Calculated properties

Formula & System & Theory & Remark & Quadrupole coupling C_Q of ¹⁷O [MHz] \\
\hline
a-InGaZnO₄ (cooling rate 3 K/ps) & O atom (bonded to 1 In and 4 Zn; 3.44 Å from the defect) at an O vacancy holding one H (charge +1; as H on metal; the missing O was bonded to 2 In and 1 Zn; nearest metals Zn at 1.8 Å, In at 2.1 Å, In at 2.1 Å, Ga at 3.3 Å and Zn at 3.5 Å) & LAK on r2SCAN geometries & such values missed their lab check; a learned potential made the glass & -2.27 \\